Calculations on the (110) surface of Ca4YIn5 (P4/mmm) (8.0 Å film) with HISS (remark: doubtful) yield a density of states within about 0.2 eV of the Fermi level of 0.599 states/eV per atom. Calculations on ScZnSn (Pnma) with r2SCAN+SOC yield a calculated band gap of 0.00 eV. Calculations on tetragonal Ra<sub>2</sub>TeH<sub>2</sub> (I4/mmm) with HSE06 hybrid DFT yield an elastic constant C44 of 15.03 GPa, a Poisson's ratio (Hill average) of 0.268, a longitudinal speed of sound in a polycrystal of 2.786 km/s, a transverse speed of sound in a polycrystal of 1.568 km/s and an elastic Debye temperature of 168.6 K. Calculations on rhombohedral SnGe<sub>3</sub>S<sub>2</sub>Se<sub>2</sub> (11-20) (R3m) (9.8 Å thin film) with DFT-LDA yield an ionization potential of 4.71 eV. Calculations on monoclinic Cu<sub>3</sub>Sc<sub>2</sub>InO<sub>6</sub> (C2/m) with HSE06 hybrid DFT yield an elastic Debye temperature of 418.7 K. Calculations on Gd substituting for In in cubic AuIn<sub>2</sub> (Fm-3m) (1 out of 16) with MS0 (remark: doubtful) yield a density of states within about 0.4 eV of the Fermi level of 0.339 states/eV per atom. Calculations on the (101) surface of TiW2 (I4/mmm) (11.9 Å film) with TASK yield a calculated band gap of 0.00 eV. Calculations on Ba substituting for La in LaPd5P (P4/mmm) (1 in 4) with HSE06 hybrid DFT yield a density of states within about 0.4 eV of the Fermi level of 0.285 states/eV per atom. With PET-MAD-S 1.6 (machine-learned potential), we obtain for a neutral Zr-on-In antisite in ZrIn2Al (I4/mmm) (36-atom cell, from the pure elements) a formation energy of 0.79 eV. With MACE-MPA-0 (machine-learned potential), we obtain for monoclinic La<sub>5</sub>As<sub>3</sub>PSb (Cm) a volume of 30.4 Å³ per atom. Calculations on orthorhombic MgSn<sub>2</sub>Sb<sub>2</sub> (110) (Cmc2<sub>1</sub>) (9.1 Å thin film) with r2SCAN+SOC (remark: doubtful: the gap is so narrow that the bands may be crossed or inverted) yield a calculated band gap of 0.12 eV. With DFT-LDA, we obtain for Hf5ZrVN7 (R3m) (remark: not the ground state; doubtful) a density of states within about 0.4 eV of the Fermi level of 0.408 states/eV per atom. Calculations on the (010) surface of La6SbBi5 (C2/m) (20.8 Å film) with HSE06 hybrid DFT yield a calculated band gap of 0.00 eV. With PET-OMAD-S (machine-learned potential), we obtain for HfZrV2C3N (P2/m) a bulk modulus of 256 GPa. Calculations on triclinic Ca<sub>2</sub>MnN<sub>3</sub> (001) (P-1) (5.8 Å thin film) with PBEsol+DMFT yield a calculated band gap of 0.00 eV. With HSE06 hybrid DFT, we obtain for Ge substituting for Bi in Cs4Au2AsBi (Amm2) (1 in 4) a calculated widest gap near the Fermi level of 0.822 eV, a calculated gap between filled and empty levels of 0.822 eV, a net spin moment of the cell of 1 μB and a largest spin moment on one atom of 0.228 μB.